Simulation summary

1. Al2Ag2NiRhTi2 (space group No. 115): vdW-DF3-opt2 density of states within about 0.4 eV of the Fermi energy 0.651 states/eV per atom